Task: estimate the a mean-field microkinetic model on RPBE//rev-vdW-DF2 (worse than guessing on published processes) result for thermal-mode ALD of NiAl, step 1 Ni(CH$_2$CHCH$_2$)$_2$, step 2 Al(CH$_3$)$_2$Cl, step 3 H$_2$, on the NiAl(110) growth surface with both Al and Ni in the terminating layer (doses: 10 Pa for 2 s then 100 Pa for 10 s then 100 Pa for 10 s, with 5 s purges) (remark: this model missed its lab check; growth from the precursor alone may be false; the model has no sink for the precursor's carbon, so any that stays limits growth; no growth of NiAl, with solid C favoured; that may be false, as this functional puts deposition too far uphill; not yet steady).
Answer: net Al growth per cycle (200 °C) 0.0064 atoms/nm² and net Ni growth per cycle (200 °C) 0.00 atoms/nm²

Q: What does r²SCAN ΔSCF on r²SCAN+rVV10 geometries give for a C atom (bonded to H, 2 C and N; one of 2 alike) of intact adsorbed SiH3(NiPr2) on bare, unpassivated (0001) surface of the α polymorph of Al$_2$O$_3$ (coverage 0.73 per nm²) (remark: not checked against measurements; at best metastable, as a reacted form is lower)?
A: The core-level C 1s binding-energy shift (relative to C bonded to H, N and 2 C in gaseous SiH3(NiPr2)) is -0.20 eV, the initial-state part of the C 1s shift (relative to C bonded to H, N and 2 C in gaseous SiH3(NiPr2)) is 0.75 eV and the final-state (screening) part of the C 1s shift (relative to C bonded to H, N and 2 C in gaseous SiH3(NiPr2)) is -0.95 eV.

Task: estimate the ωB97M-V/SMD//B3LYP-D4 with 12 explicit outer waters result for [Ni(OH)$_2$(H$_2$O)$_4$]⁺(aq) = [Ni(OH)$_3$(H$_2$O)$_3$](aq) + H⁺(aq) (remark: this method missed its lab check; the method's mean absolute error on like measurements is 1.6 log units).
Answer: pKa at 25 °C 4.3 and standard Gibbs energy of reaction at 25 °C 24.6 kJ/mol

Task: estimate the HSE06 on r²SCAN+rVV10 geometries result for polar o-HfO$_2$ with 6.25% of the cations replaced by Sc and 1.56% of the O sites left vacant as compensation ((111) film at +2% biaxial strain, one quasi-random Hf30Sc2O63 cell) (remark: not checked against measurements).
Answer: calculated band gap (counting any defect levels) 5.13 eV

Q: What does r2SCAN give for the hcp Ru(10-10) / 6.9 O atoms per nm² / hcp Ru(10-10) junction (listed from the bottom up, close-packed rows parallel) (remark: an idealized interface)?
A: The net Bader charge per area of the O is -6.3 e/nm².

Q: What does ωB97M-V//ωB97X-D3(BJ) give for an intermediate formed when Zn(C$_2$H$_5$)$_2$ undergoes gas-phase ligand exchange with Al(CH$_3$)$_3$ to yield Zn(C$_2$H$_5$)(CH$_3$) and Al(C$_2$H$_5$)(CH$_3$)$_2$ (singlet, with both the old and the new bonds, off the path) (remark: not checked against measurements)?
A: The enthalpy at 298 K relative to the separated reactants is -49.3 kJ/mol.

Q: What does HSE06 give for a Si dangling bond (backed by two C and one N) with added H near the interface of nitrided SiO2 on 4H-SiC(11-20) (0.7 Å into the 4H-SiC from interface 2) (remark: one site in one model; a lower structure may be missing; this method missed its lab check)?
A: The passivation reaction energy (negative if exothermic) exchanging atoms with H2 molecules (Fermi level at mid-gap of 4H-SiC) is -1.64 eV.

Task: estimate the r2SCAN result for a Ga atom (bonded to 5 O; 3.97 Å from the defect) at an O vacancy holding one H (charge +1; as H on metal; the missing O was bonded to 1 In and 2 Ga; nearest metals Ga at 1.9 Å, In at 2.5 Å, Ga at 2.9 Å, Ga at 2.9 Å and Ga at 3.3 Å) in amorphous In-Ga-Zn oxide (In:Ga:Zn = 1:4:1) (remark: such values missed their lab check; a learned potential made the glass).
Answer: quadrupole coupling C_Q of ⁷¹Ga -10.6 MHz and field-gradient asymmetry η 0.74

Q: What does PBEsol (partly with r²SCAN force constants) + T-matrix and Boltzmann transport give for Li at an interstitial site ($\mathrm{Li_{i}}$) in α-gallium nitride (charge +1, no free-carrier scattering, 1e20 defects/cm³, averaged over directions) (remark: the same calculation in r2SCAN missed its lab check on dopants that give free carriers; the defect's scattering is probably a little low)?
A: The lattice thermal conductivity at 200 K is 249 W/(m K), the lattice thermal conductivity at 400 K is 111 W/(m K) and the lattice thermal conductivity at 600 K is 73.9 W/(m K).

Q: What does rev-vdW-DF2 give for the sublimation 2 AlCl3(s) → Al2Cl6(g) (layered structure, space group C2/m, 2 formula units per primitive cell) (remark: this method missed its lab check on differences between like compounds; probably too high, as the crystal has no thermal expansion or disorder)?
A: The sublimation entropy at 298 K and 1 bar is 257 J/(mol K).

Q: What does LAK on r²SCAN geometries give for a Ga atom (bonded to 4 O and 1 H; to 4 O without the defect; 1.71 Å from the defect) at an O vacancy holding one H (charge -1; as H on metal; the missing O was bonded to 2 Ga and 1 Zn; nearest metals Ga at 1.7 Å, Ga at 1.9 Å, Zn at 2.4 Å, Ga at 2.6 Å and Ga at 3.7 Å) in amorphous In-Ga-Zn oxide (In:Ga:Zn = 2:1:1) (remark: such values missed their lab check; a learned potential made the glass; the structure isn't a minimum in HSE06; metals trap two of the electrons, and in HSE06 such forms are almost never as stable as charge +1)?
A: The quadrupole coupling C_Q of ⁷¹Ga is -11.1 MHz.

Q: What does r²SCAN+rVV10 give for the reaction B-O + HF → B-F + H-O of one molecule with one B-O bond in Si$_{28}$B$_6$P$_4$O$_{75}$ model of BPSG with three B and two P for every 14 Si (at one 1.36 Å bond picked as typical, with the attacked B bonded to 3 O, and the leaving O to 1 B and 1 Si at an angle of 127° to the bond) (remark: not checked against measurements; the glass is a bond-switching model)?
A: The energy of the molecule beside the bond before it reacts (relative to the free gas and the empty glass) is -0.71 eV.

Task: estimate the harmonic transition-state theory on optB88-vdW//rev-vdW-DF2 result for the reaction Mo(NH3)I* → Mo(NH2)I* + H* on Mo/N-terminated β-Mo2N(001) (remark: the same calculation in rev-vdW-DF2 missed its lab check on barriers; the program warned about an electronic state).
Answer: log10 of the backward rate constant in s⁻¹ (300 °C, per site at unit coverages) -1.9

Q: What does harmonic transition-state theory on optB88-vdW//rev-vdW-DF2 give for the decomposition of adsorbed TaNBr$_3$ to adsorbed TaNBr$_2$ and adsorbed Br on the nitrogen-terminated (10$\bar{1}$1) face of ε-TaN (remark: the same calculation in rev-vdW-DF2 missed its lab check on barriers; no saddle was found on the path)?
A: The log10 of the forward rate constant in s⁻¹ (200 °C) is 13.0, the log10 of the forward rate constant in s⁻¹ (300 °C) is 13.1, the log10 of the forward rate constant in s⁻¹ (400 °C) is 13.1 and the log10 of the backward rate constant in s⁻¹ (300 °C, per site at unit coverages) is 7.1.

Q: What does PBEsol ΔSCF on r²SCAN+rVV10 geometries give for a C atom (in C4HF5; bonded to 2 F and C) of reacted hexafluorobutadiene (split into C4HF5 (with H from the slab, on N) and F (with no bond to the surface)) on AlN(0001) with 75% NH$_2$ and 25% NH$_3$ on the top-layer Al sites (coverage 1.00 per nm²) (remark: not checked against measurements; the slab has an unscreened polarization field; other products may be lower)?
A: The core-level C 1s binding-energy shift (relative to C bonded to 2 F and C in gaseous C4F6) is -2.77 eV.

Q: What does HSE06 on r²SCAN geometries give for a Zn atom (neighbours O at 1.89, 1.93 and 1.99 Å; nearest metal Ga at 2.91 Å; 2.24 Å from the defect) at an O vacancy (charge +1; the missing O was bonded to 2 In, 1 Ga and 1 Zn; nearest metals In at 2.0 Å, Zn at 2.2 Å, Ga at 2.3 Å, In at 2.8 Å and Zn at 3.2 Å) in a-InGaZnO$_4$ (remark: not checked against measurements; a learned potential made the glass; it may ionize in a larger cell; the isotropic part lacks core polarization; this form is never the stable one in HSE06)?
A: The isotropic ⁶⁷Zn hyperfine coupling is 61.8 MHz, the principal ⁶⁷Zn hyperfine value (smallest in size) is 56.0 MHz, the principal ⁶⁷Zn hyperfine value (middle in size) is 58.1 MHz and the principal ⁶⁷Zn hyperfine value (largest in size) is 71.2 MHz.

Task: estimate the scalar-relativistic CCSD(T) result for a neutral K atom interacting with a neutral Pb atom in vacuum (lowest electronic state found, relative to the separate atoms) (remark: not checked against measurements; lacks spin-orbit coupling, which matters here).
Answer: interaction energy (1.6 Å apart) 21.70 eV, interaction energy (1.8 Å apart) 10.97 eV, interaction energy (2 Å apart) 5.578 eV, interaction energy (2.2 Å apart) 2.634 eV, interaction energy (2.4 Å apart) 0.792 eV and interaction energy (2.6 Å apart) -0.261 eV

Task: estimate the PBE0-D3(BJ)//ωB97X-D3(BJ) result for gaseous Fe(dmbd)(CO)2 (name: dicarbonyl(2,3-dimethylbutadiene)iron) (remark: not checked against measurements).
Answer: anion vertical detachment energy 1.91 eV

Q: What does PBEsol ΔSCF on HSE06 geometries give for a Hf atom (bonded to 6 O at 1.99 to 2.23 Å; at the SiO2/Hf0.5Zr0.5O2 interface nearest the channel's lower face) in a stack of Hf$_{0.5}$Zr$_{0.5}$O$_2$/SiO$_2$/(001) Si heterostructure (remark: atoms' shifts narrowly missed their lab check; one small model of the interface; a final state kept from drawing electrons into an empty level; the frozen core made Hf's shifts 21% too large in test molecules)?
A: The core-level Hf 4f binding-energy shift (relative to the mean line inside the amorphous Hf0.5Zr0.5O2) is 0.04 eV, the initial-state part of the Hf 4f shift (relative to the mean line inside the amorphous Hf0.5Zr0.5O2) is -0.21 eV and the final-state (screening) part of the Hf 4f shift (relative to the mean line inside the amorphous Hf0.5Zr0.5O2) is 0.25 eV.

Task: estimate the PBEsol ΔSCF on HSE06 geometries result for an Al atom (bonded to 1 H at 1.61 Å and 4 O at 1.79 to 1.96 Å; bonded to the added H; 1.1 Å into the amorphous Al2O3 from the interface) at interstitial H (charge -1; 2.0 Å into the amorphous Al2O3 from the interface) in a stack of amorphous Al$_2$O$_3$ capped with amorphous ZrO$_2$ (remark: atoms' shifts narrowly missed their lab check; one small model of the interface; includes a wider rearrangement of the stack; the frozen core made Al's shifts 12% off in test molecules).
Answer: core-level Al 2p binding-energy shift (relative to the same atom without the defect) -0.97 eV, initial-state part of the Al 2p shift (relative to the same atom without the defect) -0.85 eV and final-state (screening) part of the Al 2p shift (relative to the same atom without the defect) -0.12 eV

Q: What does r²SCAN ΔSCF on r²SCAN+rVV10 geometries give for a C atom (bonded to 2 H, N and C; one of 2 alike) of intact adsorbed SiMe3(NEt2) on adsorbate-free Mo (110) facet (coverage 0.89 per nm²) (remark: not checked against measurements)?
A: The core-level C 1s binding-energy shift (relative to C bonded to 2 H, N and C in gaseous SiMe3(NEt2), after adding the adsorbate-free surface's work function) is -0.47 eV, the initial-state part of the C 1s shift (relative to C bonded to 2 H, N and C in gaseous SiMe3(NEt2), after adding the adsorbate-free surface's work function) is 1.98 eV and the final-state (screening) part of the C 1s shift (relative to C bonded to 2 H, N and C in gaseous SiMe3(NEt2), after adding the adsorbate-free surface's work function) is -2.45 eV.

Q: What does harmonic transition-state theory on rev-vdW-DF2 give for the reaction SiBr2Cl2* → SiBrCl2* + Br* on Si-terminated C54-TiSi2(111) (remark: this method missed its lab check on barriers)?
A: The log10 of the forward rate constant in s⁻¹ (200 °C) is 8.5, the log10 of the forward rate constant in s⁻¹ (300 °C) is 9.3, the log10 of the forward rate constant in s⁻¹ (400 °C) is 9.8, the log10 of the backward rate constant in s⁻¹ (300 °C, per site at unit coverages) is 0.2 and the log10 of the reaction probability per collision from the gas (300 °C) is -4.2.

Q: What does HSE06 on r²SCAN geometries give for InGaZnO4 (R3m) with Hf on 25% of the Ga sites (3.1×10²¹ cm⁻³) (crystal with Ga and Zn in separate layers, periodic array of neutral dopants, at the undoped r2SCAN lattice, no spin-orbit coupling) (remark: not checked against measurements)?
A: The shift of the valence band edge on doping (aligned at the host's cores) is -0.148 eV, the spectral weight kept by the valence band edge is 94 %, the share of the valence band edge on Hf is 0.7 %, the shift of the conduction band edge on doping (aligned at the host's cores) is -0.232 eV, the spectral weight kept by the conduction band edge is 95 % and the share of the conduction band edge on Hf is 2.4 %.

Q: What does r²SCAN+rVV10 give for a free-standing (100) film of 8 cation layers cut from tetragonal (P42/nmc) HfO2 (indexed on a 3.6 × 3.6 × 5.2 Å cell, with 1 HF taken up on each face per 37 Å² cell) (remark: not checked against measurements; it may have no barrier to the lower form; only metastable)?
A: The spacing between cation layers 1 and 2 (counted from the surface, mean of both faces) is 1.449 Å, the spacing between cation layers 2 and 3 (counted from the surface, mean of both faces) is 2.026 Å, the spacing between cation layers 3 and 4 (counted from the surface, mean of both faces) is 1.640 Å and the spacing between cation layers 4 and 5 (counted from the surface, mean of both faces) is 1.921 Å.